Calculated properties

Calculations on a defect pair of germanium substituting for gallium and sulfur substituting for oxygen in monoclinic Ga2O3 with DFT (r2SCAN) yield a transition level above valence band (+3/+1) of 0.22 eV.
With DFT (r2SCAN), we obtain for a neutral missing oxygen atom in Hf2N2O (I4/mmm, #139) (O-rich) a unrelaxed formation energy of 6.81 eV and a change of net moment of 0.0 μB.
Calculations on a (100)-oriented GeN2Zn surface (P2_1/c, #14) (top layer Zn, then N) with DFT (r2SCAN) yield a surface energy of 0.75 J/m2.
With hybrid DFT (HSE06), we obtain for a (10-1)-oriented B-type Er2O5Si surface (top layer O, then O and Er, from the bulk band edges) (remark: 4f levels left out) an electron affinity of 1.81 eV.
With r2SCAN with HSE06 band edges, we obtain for oxygen substituting for phosphorus in Li3P7 (P2_12_12_1, #19) (site 4a at 0.03 0.93 0.23) a transition level above valence band (+1/0) of 0.97 eV, a transition level below conduction band (+1/0) of 1.57 eV, a transition level above valence band (0/-1) of 1.00 eV and a transition level below conduction band (0/-1) of 1.54 eV.
Calculations on a (001)-oriented AsSb2Se surface (Cm, #8) (top layer Se, then Sb and, on the other side, top layer As, then Sb) with r2SCAN+rVV10 yield a mean surface energy of 0.14 J/m² and a mean tensile surface stress averaged over directions of 0.3 N/m.
With hybrid DFT (HSE06), we obtain for the (011) face of pentahydroborite (CaB2O(OH)6·2H2O) (top layer H, then H, from the bulk band edges) an electron affinity of 0.06 eV.
Calculations on a (110)-oriented As4In2MgSn surface (I-42m, #121) (top layer MgSnAs2, then In2As2 and, on the other side, top layer In2As2, then MgSnAs2) with r2SCAN+rVV10 yield a mean surface energy of 0.74 J/m² and a mean tensile surface stress averaged over directions of 0.5 N/m.
With r2SCAN+rVV10 with HSE06 band edges, we obtain for In on Cd's site in Hg3CdS4 (Pmn21) (in the growth that favours it most) a formation energy with Fermi level at valence band top (charge +1) of -0.95 eV and a formation energy with Fermi level at valence band top (charge 0) of -0.07 eV.
Calculations on nitrogen substituting for selenium in AuBaLaS2Se (Cmcm, #63) (in the growth that favours it most) with r2SCAN+rVV10 with HSE06 band edges yield a formation energy with Fermi level in mid gap of 3.58 eV.
With r2SCAN with HSE06 band edges, we obtain for a calcium-on-tin antisite in Ca2O4Sn (Imma, #74) (in the growth that favours it most) (remark: further charges may be stable) a formation energy with Fermi level in mid gap of 1.84 eV.
With r2SCAN with HSE06 band edges, we obtain for the sulfur self-interstitial in sodalite-type Mg4N12P6S a unpaired electrons (charge +1) of 1, a unpaired electrons (charge 0) of 0.00, a unpaired electrons (charge -1) of 1 and a unpaired electrons (charge -2) of 0.00.